formula; system; theory; remark; result
threefold-coordinated Si atom (O_3≡Si•) near the interface of SiO2 on polar 4H-SiC faces; 4.6 Å into the amorphous SiO2 from interface 1, the Si face, (0001), of 4H-SiC against SiO2, total charge 0, reaction: Si-H + H′2 → Si-H′ + HH′; HSE06 + transition-state theory with a kT/h prefactor; "one path at one site in one model; this method missed its lab check"; "log10(kf/s⁻¹) with zero-point energy correction at 125 °C -23.9; log10(kf/s⁻¹) with zero-point energy correction at 400 °C -8.6; common logarithm of the zero-point-corrected back-reaction rate in s⁻¹ at 125 °C -23.7; common logarithm of the zero-point-corrected back-reaction rate in s⁻¹ at 400 °C -8.5"
O-vacancy defect near the interface of an amorphous SiO2 film on amorphous InGaZnO4 (model #2); 2.3 Å into the amorphous InGaZnO4 from interface 1, total charge +2, reaction: H in the O vacancy + H on a nearby anion → the vacancy + H2; r²SCAN + transition-state theory with a kT/h prefactor; "one path at one site in one model; an end point may not be fully relaxed; may include a change elsewhere in the stack; the reactants have a lower arrangement; not checked against measurements"; "log10(kf/s⁻¹) with zero-point energy correction at 125 °C 2.1; log10(kf/s⁻¹) with zero-point energy correction at 400 °C 6.8"
a Si dangling bond (backed by two O and one Si) near the interface of SiO2 on Si0.75Ge0.25(110) strained to Si; 1.4 Å into the amorphous SiO2 from interface 1, total charge 0, reaction: Si• + H2 → Si-H + H; HISS + transition-state theory with a kT/h prefactor; "one path at one site in one model; the released atom ends up bonded, not free; the same calculation in HSE06 missed its lab check"; "log10(kf/s⁻¹) with zero-point energy correction at 125 °C 3.8; log10(kf/s⁻¹) with zero-point energy correction at 400 °C 7.7; common logarithm of the zero-point-corrected back-reaction rate in s⁻¹ at 125 °C 4.3; common logarithm of the zero-point-corrected back-reaction rate in s⁻¹ at 400 °C 8.1"
silicon dangling bond with two Si neighbors and one O neighbor, near the interface between Si(001) and Al2O3; 0.6 Å into the Si from interface 1, the upper (001) face of Si against Al2O3, total charge 0, reaction: Si-H → bare Si + H in a nearby bond; HISS + transition-state theory with a kT/h prefactor; "one path at one site in one model; the same calculation in HSE06 missed its lab check"; "log10(kf/s⁻¹) with zero-point energy correction at 125 °C -26.8; log10(kf/s⁻¹) with zero-point energy correction at 400 °C -10.3; common logarithm of the zero-point-corrected back-reaction rate in s⁻¹ at 125 °C 2.9; common logarithm of the zero-point-corrected back-reaction rate in s⁻¹ at 400 °C 7.2"
an O vacancy near the interface of amorphous ZrO2 on amorphous SiO2; 5.4 Å into the amorphous SiO2 from interface 1, total charge 0, reaction: Si-Si + H2 → Si-H + H-Si; RPBE + transition-state theory with a kT/h prefactor; "one path at one site in one model; may include a change elsewhere in the stack; not checked against measurements"; "log10(kf/s⁻¹) with zero-point energy correction at 125 °C -14.9; log10(kf/s⁻¹) with zero-point energy correction at 400 °C -3.3; common logarithm of the zero-point-corrected back-reaction rate in s⁻¹ at 125 °C -9.5; common logarithm of the zero-point-corrected back-reaction rate in s⁻¹ at 400 °C -0.1"
an O vacancy near the interface of Si4O5N2 on Si(001); 1.9 Å into the amorphous Si4O5N2 from interface 1, total charge 0, reaction: Si-Si + H2 → Si-H + H-Si; r²SCAN + transition-state theory with a kT/h prefactor; "one path at one site in one model; not checked against measurements"; "log10(kf/s⁻¹) with zero-point energy correction at 125 °C -9.1; log10(kf/s⁻¹) with zero-point energy correction at 400 °C 0.1; common logarithm of the zero-point-corrected back-reaction rate in s⁻¹ at 125 °C -12.5; common logarithm of the zero-point-corrected back-reaction rate in s⁻¹ at 400 °C -1.9"
an N dangling bond (backed by two Si) near the interface of nitrided SiO2 on Si(110); 0.3 Å into the amorphous SiO2 from interface 2, total charge +1, reaction: among the atoms of N-H + H on an anion, a step that breaks Si-Si, Si-H, Si-H and N-H and forms Si-N, Si-Si and H-H; HISS + transition-state theory with a kT/h prefactor; "one path at one site in one model; a more direct path may be much lower; a lower spin state wasn't relaxed; not checked against measurements"; "log10(kf/s⁻¹) with zero-point energy correction at 125 °C -15.2; log10(kf/s⁻¹) with zero-point energy correction at 400 °C -3.5; common logarithm of the zero-point-corrected back-reaction rate in s⁻¹ at 125 °C -11.0; common logarithm of the zero-point-corrected back-reaction rate in s⁻¹ at 400 °C -1.0"
trivalent silicon defect (neighbors: 2 Ge + 1 O) near the interface of Si-lattice-matched strained Si0.75Ge0.25(001) with a HfO2-on-SiO2 dielectric; 0.4 Å into the Si0.75Ge0.25 from interface 4, the lower (001) face of Si0.75Ge0.25 against SiO2, total charge 0, reaction: Si-H + H2O → Si-OH + H2; r²SCAN+rVV10 + transition-state theory with a kT/h prefactor; "one path at one site in one model; not checked against measurements"; "log10(kf/s⁻¹) with zero-point energy correction at 125 °C -16.1; log10(kf/s⁻¹) with zero-point energy correction at 400 °C -4.0"
an O vacancy near the interface of amorphous Al2O3 on amorphous InGaZn4O7; 1.0 Å into the amorphous InGaZn4O7 from interface 1, total charge +1, reaction: H in the O vacancy → the vacancy + H on a nearby anion; HSE06 + transition-state theory with a kT/h prefactor; "one path at one site in one model; not checked against measurements"; "log10(kf/s⁻¹) with zero-point energy correction at 125 °C -8.7; log10(kf/s⁻¹) with zero-point energy correction at 400 °C 0.4; common logarithm of the zero-point-corrected back-reaction rate in s⁻¹ at 125 °C -4.7; common logarithm of the zero-point-corrected back-reaction rate in s⁻¹ at 400 °C 2.8"
a regular As-As bond near the interface of Al2O3 on As-terminated In0.5Ga0.5As(001); 1.2 Å into the In0.5Ga0.5As from interface 2, the lower As-terminated (001) face of In0.5Ga0.5As against Al2O3, total charge 0, reaction: As-As + H2 → As-H + H-As; HISS + transition-state theory with a kT/h prefactor; "one path at one site in one model; a higher saddle may be missing; more than one step, with one saddle converged; not checked against measurements"; "log10(kf/s⁻¹) with zero-point energy correction at 125 °C 3.5; log10(kf/s⁻¹) with zero-point energy correction at 400 °C 7.6; common logarithm of the zero-point-corrected back-reaction rate in s⁻¹ at 125 °C 1.0; common logarithm of the zero-point-corrected back-reaction rate in s⁻¹ at 400 °C 6.1"
oxygen monovacancy in the near-interface region of HfO2/SiO2 on (001) Si0.5Ge0.5 under Si-matched in-plane strain; 0.3 Å into the Si0.5Ge0.5 from interface 1, the upper (001) face of Si0.5Ge0.5 against SiO2, total charge 0, reaction: Si-Si + H2 → Si-H + H-Si; RPBE + transition-state theory with a kT/h prefactor; "one path at one site in one model; not checked against measurements"; "log10(kf/s⁻¹) with zero-point energy correction at 125 °C -17.3; log10(kf/s⁻¹) with zero-point energy correction at 400 °C -4.7; common logarithm of the zero-point-corrected back-reaction rate in s⁻¹ at 125 °C -3.5; common logarithm of the zero-point-corrected back-reaction rate in s⁻¹ at 400 °C 3.5"
In dangling bond (backed by two As and two O) near the interface of Al2O3 on In-terminated InAs(001); 1.0 Å into the InAs from interface 1, the upper cation-terminated (001) face of InAs against Al2O3, total charge 0, reaction: In• + H2 → In-H + H; LC-ωPBE + transition-state theory with a kT/h prefactor; "one path at one site in one model; the released atom ends up bonded, not free; may include a change elsewhere in the stack; a carrier stays in the bands, so the reacting atoms have another charge; not checked against measurements"; "log10(kf/s⁻¹) with zero-point energy correction at 125 °C -5.0; log10(kf/s⁻¹) with zero-point energy correction at 400 °C 2.5; common logarithm of the zero-point-corrected back-reaction rate in s⁻¹ at 125 °C -3.1; common logarithm of the zero-point-corrected back-reaction rate in s⁻¹ at 400 °C 3.7"